Simulation summary

PBEsol run on NiCoHfSi2 (100) [I-4m2], 5.5 Å slab finished: average nearest-neighbor distance = 2.310 angstrom, film thickness measured between the outermost atomic centers = 4.149 angstrom, min. internuclear distance = 2.161 angstrom
vdW-DF-cx run on HfTiO4 [Pmn21] finished: theoretical smallest valence-to-conduction band gap at the same k-point = 3.501 eV
HSE06@PBE run on AlIn2P2As (11-20) [P3m1], 6.2 Å slab finished: theoretical electronic band gap = 1.3 eV
PBEsol run on MgSnZn6O8 [Cm] finished: electronic density of states near the Fermi level (within about 0.4 eV) = 0.038 states/eV per atom
PBE run on GeSc2Se2Te2 (010) [Imm2], 8.5 Å slab (remark: doubtful: it includes the strain energy of another functional's geometry) finished: surface energy γ = 0.3 J m-2
optB88-vdW run on barium monosilicide (100) [Cmcm], 5.0 Å slab finished: E_vac − E_F = 0.4 eV
PBE run on ordered Sn0.125Si0.375Ge0.5 [P3m1], neutral silicon vacancy (next to 4 Si), 32-atom simulation cell, with respect to the elemental phases finished: formation energy E_f = 2.3 eV
MACE-MPA-0 (machine-learned potential) run on HfTi2N3 [P-3m1] finished: arithmetic mean of the Voigt and Reuss shear moduli = 150.0 GPa, Young's modulus (Voigt–Reuss–Hill average) = 376.1 GPa, elastic constant C11 = 454.3 GPa, elastic constant C12 = 150.0 GPa, elastic constant C13 = 165.8 GPa, elastic constant C33 = 422.1 GPa